First-principles data

With HSE06 on r²SCAN geometries, we obtain for an O atom (bonded to 1 In and 3 Zn; to 1 In and 2 Zn without the defect; 2.68 Å from the defect) at interstitial H (charge -1; as H on metal; nearest metals Zn at 1.7 Å, In at 1.9 Å, Zn at 2.6 Å, Zn at 2.8 Å and Zn at 3.2 Å) in amorphous InZnO_x (In/Zn = 1/3) (remark: such values missed their lab check; a learned potential made the glass; usually not the lowest form at this charge) a ¹⁷O quadrupolar coupling constant C_Q of -2.06 MHz.
With r²SCAN+rVV10, we obtain for non-polar orthorhombic (Pbcn) Hf0.5Zr0.5O2 with S on 3.12% of the anion sites (zero stress, one Hf16Zr16O62S2 special quasirandom structure (SQS)) (remark: not checked against measurements) a pseudocubic lattice parameter, shortest axis of 4.997 Å, an intermediate pseudocubic lattice constant of 5.225 Å and a max(a_pc, b_pc, c_pc) of 5.698 Å.
With r²SCAN+rVV10, we obtain for a surface Ru atom (bonded to 9 Ru, and to O of the adsorbate; 1.2 Å below the adsorbate-free surface's top heavy atom) beside intact adsorbed H2O on Ru(0001), with a quarter layer of O in hcp hollows (2×2) (coverage 0.99 per nm²) a minimum Ru–Ru bond length of 2.57 Å, a d_max(Ru–Ru) of 2.72 Å and a r(Ru_surf–O_ads) of 2.24 Å.
Calculations on heavily lanthanum-doped β-Ga2O3 (C2/m) with dopants occupying 4.17% of the gallium sites (1.6×10²¹ atoms/cm³) (dopants: neutral and periodic, site neighbors: 6 O, lattice: undoped r2SCAN, site symmetry: m, SOC: off) with HSE06 on r²SCAN geometries (remark: not checked against measurements; other states lie between the host-like edges) yield a calculated eigenvalue gap between occupied and empty bands of the doped system on the k-mesh used of 4.173 eV.
With r²SCAN+rVV10, we obtain for ZnO (wurtzite), Mg content 50% of all cation sites, adjacent basal planes filled in turn by Mg (Zn24Mg24O48 cell at zero stress, most favorable ferroelectric switching path found without constraints in 48 formula units) (remark: not checked against measurements; its saddle is one of uniform reversal) a ΔE_sw (switching barrier) of 33.0 meV per formula unit.
Calculations on beta-WB in Cmcm (r2SCAN structure, axes c < a < b) with r²SCAN+SOC yield a Sharvin conductance per unit area through the (001) plane of 1.22 ×10¹⁵ S/m², a Sharvin conductance per unit area through the (100) plane of 0.889 ×10¹⁵ S/m², a Sharvin conductance per unit area through the (010) plane of 0.960 ×10¹⁵ S/m², a Sharvin conductance per unit area through the (110) plane of 0.909 ×10¹⁵ S/m², a Sharvin conductance per unit area through the (101) plane of 1.04 ×10¹⁵ S/m² and a Sharvin conductance per unit area through the (011) plane of 1.17 ×10¹⁵ S/m².
Calculations on an In atom (with a share of the trapped electrons; neighbours O at 2.10, 2.16, 2.25 and 2.43 Å; nearest metal In at 2.86 Å; 1.75 Å from the defect) at an O vacancy (charge 0; the missing O was bonded to 3 In; nearest metals In at 1.8 Å, In at 1.8 Å, In at 2.5 Å, In at 3.4 Å and In at 3.7 Å) in amorphous In2O3 with r²SCAN ΔSCF (remark: not checked against measurements; a learned potential made the glass) yield a core-electron binding energy shift ΔCEBE of In 3d from the In mean in the defect-free film of 0.08 eV.
Calculations on outward S diffusion at Rh(111) (1.8 at./nm² of S, subsurface-to-surface migration between the most stable sites, starting depth up to 2.15 Å) with rev-vdW-DF2 + harmonic transition-state theory (remark: not checked against measurements; a host atom moved far off its site; the saddle leads to a state with a displaced host atom) yield a log₁₀(k/s⁻¹) at 200 °C of 10.9, a log₁₀(k/s⁻¹) at 300 °C of 11.3 and a log₁₀(k/s⁻¹) at 400 °C of 11.5.